Calculated properties

| Formula | Space group | expt. | Theory | Formation energy [eV/atom] |
|---|---|---|---|---|
| Y2PtAg3 | Pmm2 | - | DFT (r2SCAN) | -0.50 |
| rhombohedral Ba$_3$Pt$_7$Al$_2$ intermetallic | No. 166 | - | DFT (r2SCAN) | -0.96 |
| rhombohedral tin antimonide (Sn$_3$Sb$_8$) | No. 166 | - | r2SCAN+rVV10 | 0.01 |
| rhombohedral Mg$_4$Au$_2$Zn intermetallic | No. 166 | - | DFT (r2SCAN) | -0.43 |
| triclinic C$_{12}$H$_{10}$Cl$_2$N$_2$O$_4$Pd | No. 2 | - | r2SCAN+rVV10 | -0.37 |
| monoclinic Cu$_6$Au$_3$Zn intermetallic | No. 11 | - | DFT (r2SCAN) | -0.06 |
| Ba2Mg3Ga2 | C2/m | - | DFT (r2SCAN) | -0.27 |
| tetragonal InBi$_2$ intermetallic | No. 139 | - | r2SCAN+rVV10 | 0.11 |
| monoclinic barium neptunium fluoride (Ba$_2$NpF$_8$) | No. 12 | - | r2SCAN+U | -4.12 |
| tetragonal Sc$_4$OsHg$_3$ intermetallic | No. 123 | - | DFT (r2SCAN) | -0.52 |
| TaRhZn | P63/mmc | - | DFT (r2SCAN) | -0.40 |
| K3ErCl6 | P21/c | - | r2SCAN+rVV10 | -2.51 |
| monoclinic scandium molybdenum aluminum carbide (Sc$_4$Mo$_2$Al$_3$C$_3$) | No. 15 | - | DFT (r2SCAN) | -0.55 |
| orthorhombic Ba$_2$InBi$_3$ intermetallic | No. 62 | - | r2SCAN+rVV10 | -0.80 |
| tetragonal Sc$_5$TiZn$_4$ intermetallic | No. 123 | - | DFT (r2SCAN) | -0.30 |
| rhombohedral AgIn$_3$ intermetallic | No. 166 | - | DFT (r2SCAN) | 0.01 |
| hexagonal vanadium chromium phosphide (VCrP) | No. 189 | - | DFT (r2SCAN) | -0.64 |
| orthorhombic LaMgRu intermetallic | No. 64 | - | DFT (r2SCAN) | -0.24 |
| V2RhPt8 | C2/m | - | DFT (r2SCAN) | -0.37 |
| hexagonal germanium oxide | No. 182 | GeO2 (phase not stated): formation enthalpy -554.8 kJ/mol (298 K) | DFT (r2SCAN) | -1.70 |
| Cs2InAmI6 | Fm-3m | - | r2SCAN+rVV10 | -1.35 |
| orthorhombic magnesium titanium oxide (MgTi$_2$O$_4$) | No. 74 | - | r2SCAN+U | -3.07 |
| monoclinic rubidium lead copper chloride (RbPbCuCl$_6$) | No. 5 | - | r2SCAN+rVV10 | -1.22 |
| BaHfS3 | R-3c | - | DFT (r2SCAN) | -2.13 |
| tetragonal BaRhPdSn$_2$ intermetallic | No. 129 | - | DFT (r2SCAN) | -0.70 |
| monoclinic V$_3$CoIr$_6$ intermetallic | No. 11 | - | DFT (r2SCAN) | -0.46 |
| Nd5O4(TeO3)2Cl3 | C2/m | - | DFT (r2SCAN) | -2.84 |
| Na2PbNiCl6 | R3 | - | r2SCAN+U+rVV10 | -1.50 |
| trigonal rubidium cobalt silver hydride (Rb$_2$CoAgH$_6$) | No. 164 | - | DFT (r2SCAN) | -0.20 |
| orthorhombic TaS$_2$Br | No. 63 | - | r2SCAN+rVV10 | -1.04 |
| monoclinic PtGeSb | No. 14 | - | DFT (r2SCAN) | -0.46 |
| orthorhombic lithium iron molybdenum oxide (Li$_2$Fe$_2$Mo$_3$O$_{12}$) | No. 60 | - | r2SCAN+U | -1.98 |